First-principles data

[r²SCAN] La2TiFeO6 (P4/mmm): electronic density of states near the Fermi level (within about 0.2 eV) = 0.236 states/eV per atom, spin polarization around the Fermi energy = -66.40 %, maximum atom-resolved spin moment = 3.690 μ_B
[rVV10] Sr2CoWS6 (Fm-3m), at p = 8 GPa (remark: doubtful): electronic density of states near the Fermi level (within about 0.2 eV) = 0.325 states/eV per atom, spin polarization around the Fermi energy = 36.47 %
[PBEsol] LaRu3Si2 (P6/mmm): electronic density of states near the Fermi level (within about 0.2 eV) = 0.908 states/eV per atom
[r²SCAN] Ru2Rh (C2/c), +1.2% [001] uniaxial strain: electronic density of states near the Fermi level (within about 0.2 eV) = 0.857 states/eV per atom, strain energy = 2.201 meV atom⁻¹, σ (uniaxial, tension positive) = 4.611 GPa
[rSCAN] TaNbSi2 (R-3m): electronic density of states near the Fermi level (within about 0.2 eV) = 0.584 states/eV per atom, average v_F = 5.199 10⁵ m/s
[PBEsol] Mn2NAs (P-6m2): electronic density of states near the Fermi level (within about 0.2 eV) = 0.797 states/eV per atom, average v_F = 2.315 10⁵ m/s, spin polarization around the Fermi energy = -5.01 %, maximum atom-resolved spin moment = 1.036 μ_B
[WC] Au2Ag3Pd3In2 (Pm), Pm order with 67% unlike pairs: electronic density of states near the Fermi level (within about 0.2 eV) = 0.321 states/eV per atom
[PBE] HfFeCo3Ni3 (P4mm): electronic density of states near the Fermi level (within about 0.2 eV) = 0.792 states/eV per atom, spin polarization around the Fermi energy = -61.48 %, maximum atom-resolved spin moment = 2.840 μ_B
[WC] MoIr (P-3m1): electronic density of states near the Fermi level (within about 0.2 eV) = 0.945 states/eV per atom
[RPBE] B2 CoGa (Pm-3m), -3.6% uniaxial strain along [110]: electronic density of states near the Fermi level (within about 0.2 eV) = 0.573 states/eV per atom, average v_F = 3.086 10⁵ m/s, strain energy = 6.406 meV atom⁻¹, σ (uniaxial, tension positive) = -4.854 GPa
[AM05] ordered Hf0.25Ti0.75 (Pmmm): electronic density of states near the Fermi level (within about 0.2 eV) = 1.615 states/eV per atom, average v_F = 2.850 10⁵ m/s
[MS2] L12 Pt3Sn (Pm-3m), at 6 GPa: electronic density of states near the Fermi level (within about 0.2 eV) = 0.295 states/eV per atom, average v_F = 3.373 10⁵ m/s
[PBE] Ba2RuSnO6 (P4/mmm) (remark: not the ground state): electronic density of states near the Fermi level (within about 0.2 eV) = 0.322 states/eV per atom
[PBE] FeNi7 (C2/m): electronic density of states near the Fermi level (within about 0.2 eV) = 1.191 states/eV per atom, spin polarization around the Fermi energy = -73.17 %, maximum atom-resolved spin moment = 2.937 μ_B
[PBE] NiPd (R-3m): electronic density of states near the Fermi level (within about 0.2 eV) = 1.624 states/eV per atom, average v_F = 2.820 10⁵ m/s, spin polarization around the Fermi energy = -77.76 %, maximum atom-resolved spin moment = 0.805 μ_B
[PBE] ordered Ga2Se1.5Te1.5 (P2/m), cell parameters taken from Al4Se3Te3: electronic density of states near the Fermi level (within about 0.2 eV) = 0.338 states/eV per atom